Task: estimate the r2SCAN+rVV10 result for ZrNiLa2O6 [R-3] (fixed La2NiTiO6 cell).
Answer: net magnetic moment μ 0.2 μB per atom

Q: What does r2SCAN give for AgCuAl2O4 [P-6m2]?
A: The elastic tensor component C33 is 549.5 GPa, the elastic tensor component C44 is 23.91 GPa and the ν_VRH is 0.326.

Task: estimate the MACE-MPA-0 (machine-learned potential) result for Pt4BSi [C2/m] (remark: without LO-TO splitting).
Answer: highest phonon wavenumber at q = 0 (without LO–TO splitting) 452 1/cm

Task: estimate the HSE06+D3 result for C10H12P2O4 [P-1].
Answer: average electron effective mass 1.50 m0

Q: What does PET-OMat-S (machine-learned potential) give for Cu8Co [I4/mmm]?
A: The mean atomic volume is 12 Å^3/atom.

Task: estimate the sX-LDA result for Cd2SrK2Te4 [C2/m] (-2.4% equibiaxial strain in (010)).
Answer: calculated band-gap energy 1.5 eV

Task: estimate the DD-r2SCANH result for RbAlP [C2/m] (+1.6% uniaxial strain along [010]).
Answer: calculated direct gap E_g,dir 1.779 eV

Q: What does r2SCAN give for AuCr3 [Pm-3n]?
A: The mean atomic volume is 13 Å^3/atom.